| Crystal | Symmetry | Functional | Remark | Highest-frequency Γ mode without LO–TO splitting [cm-1] |
|---|---|---|---|---|
| CsTe₂O₆ | No. 166 | r2SCAN | without LO-TO splitting | 744 |
| Al₃ZnAs₃S | No. 31 | HSEsol | without LO-TO splitting | 394 |